| crystal | system | method | remark | result |
|---|---|---|---|---|
| gas-phase reaction Nb(OEt)5 → NbH(OEt)4 + MeCHO | - | r2SCAN-D4//PBE0-D3(BJ) | not checked against measurements | molar enthalpy of reaction, Δ_rH_m, at 298 K 191.3 kJ/mol |
| N on O's site in amorphous In-Ga-Zn oxide (In:Ga:Zn = 5:1:6) | at an O site originally bonded to In at 2.03 Å, Zn at 2.05 Å, In at 2.09 Å, Zn at 2.44 Å | HSE | a learned potential made the glass; not checked against measurements, and a related check on crystals missed; one site in one model | V_O filling energy per ½N2 (charge 0 vacant, -1 occupied, εF at the CBM, negative if energy is released) 1.98 eV; V_O filling energy per ½N2 (charge +2 vacant, -1 occupied, εF at the CBM, negative if energy is released) 1.68 eV |